| compound | symmetry | case | theory | remark | result | expt. |
|---|---|---|---|---|---|---|
| ZrN | P63/mmc | +1.6% biaxial strain in the (0001) plane | AM05 | - | density of states within about 0.2 eV of the Fermi level 0.253 states/eV per atom; energy relative to the unstrained cell 11.00 meV/atom; mean in-plane stress, positive in tension 9.219 GPa | - |
| tetragonal GaCuSi | P4/nmm | (001) plane strained biaxially by -3% | WC | - | density of states within about 0.2 eV of the Fermi level 0.289 states/eV per atom | - |
| rhombohedral Mo<sub>4</sub>Ti | R-3m | - | PBEsol | - | density of states within about 0.2 eV of the Fermi level 0.902 states/eV per atom | - |
| rhombohedral MoTa<sub>2</sub>HfC<sub>4</sub> | R3m | +1.5% strain applied along the [1-100] axis | r2SCAN | - | density of states within about 0.2 eV of the Fermi level 0.318 states/eV per atom; energy relative to the unstrained cell 3.777 meV/atom; uniaxial stress, positive in tension 7.228 GPa | - |
| tetragonal TaRuBa<sub>2</sub>O<sub>6</sub> | P4/mmm | - | LAK | - | density of states within about 0.2 eV of the Fermi level 0.198 states/eV per atom; spin polarisation near the Fermi level -85.78 %; largest spin moment on one atom 0.791 μB | - |
| Nb<sub>2</sub>Se<sub>3</sub>Te | - | two-dimensional (2D) nanosheet | r2SCAN | - | density of states within about 0.2 eV of the Fermi level 0.789 states/eV per atom | - |
| trigonal W<sub>2</sub>N | P-31m | - | PBEsol | - | density of states within about 0.2 eV of the Fermi level 0.534 states/eV per atom | - |
| IrCu | P-6m2 | on the lattice of CoCu | LDA | - | density of states within about 0.2 eV of the Fermi level 0.816 states/eV per atom; mean Fermi velocity 4.375 10⁵ m/s | - |
| tetragonal CuCaSe<sub>2</sub> | P4/mmm | - | MS2 | - | density of states within about 0.2 eV of the Fermi level 0.261 states/eV per atom; mean Fermi velocity 7.710 10⁵ m/s | - |
| monoclinic SnAuAg<sub>2</sub> | Pm | - | PBEsol | - | density of states within about 0.2 eV of the Fermi level 0.298 states/eV per atom | - |
| NbSe<sub>2</sub> | - | two-dimensional (2D) nanosheet, ε<sub>biax</sub> = +0.75% in plane | GFN1-xTB (tight binding) | - | density of states within about 0.2 eV of the Fermi level 1.593 states/eV per atom; energy relative to the unstrained cell 0.635 meV/atom; mean in-plane stress, positive in tension 0.409 N/m | - |
| cubic Nb<sub>4</sub>C<sub>3</sub>N | Pm-3m | - | PBE | doubtful | density of states within about 0.2 eV of the Fermi level 0.381 states/eV per atom | - |
| WTe<sub>2</sub> | - | two-dimensional (2D) nanosheet, +2% in-plane uniaxial strain perpendicular to the shortest lattice vector | WC | - | density of states within about 0.2 eV of the Fermi level 0.189 states/eV per atom; energy relative to the unstrained cell 5.243 meV/atom; uniaxial stress, positive in tension 2.106 N/m | - |
| rhombohedral HSbTe<sub>3</sub> | R-3 | at the lattice parameters of HAsTe<sub>3</sub> | vdW-DF-cx | - | density of states within about 0.2 eV of the Fermi level 0.447 states/eV per atom | - |
| δ1-MoN | - | (0001) plane strained biaxially by +1.6% | rSCAN | - | density of states within about 0.2 eV of the Fermi level 0.546 states/eV per atom; mean Fermi velocity 6.235 10⁵ m/s; energy relative to the unstrained cell 10.07 meV/atom; mean in-plane stress, positive in tension 10.19 GPa | - |
| bcc Cr | - | - | PBE | doubtful | density of states within about 0.2 eV of the Fermi level 0.700 states/eV per atom; mean Fermi velocity 5.234 10⁵ m/s; shear modulus (Hill average) 127.7 GPa; Young's modulus (Hill average) 329.2 GPa; elastic constant C11 496.3 GPa; elastic constant C12 141.0 GPa | shear modulus 115.3 GPa (bcc), Young's modulus 279 GPa (bcc), C11 346 GPa (single crystal), C12 66 GPa (single crystal) |